First-principles data

With PBEsol+SOC, we obtain for Co4Pt in I4/m a net magnetization of 1.40 μB per atom.
Experiment gives Fe2P (P-62m) a formation enthalpy of -39 kcal/mol (298 K). Calculations on Fe2P in I4/mcm with r²SCAN yield a heat of formation of -0.09 eV per atom.
Calculations on alpha-CuGaO2 (ε_biax = +1% in the (10-10) plane, all other strains zero) with HSE yield an average nearest-neighbor distance of 1.904 Å, a distance from gallium to the closest atom in its first coordination shell of 1.995 Å and a maximum first-shell Ga–neighbour separation r_max of 2.007 Å.
Calculations on Hf3TiO8 in Immm with optB88-vdW yield a mean atomic volume of 12.0 Å^3/atom.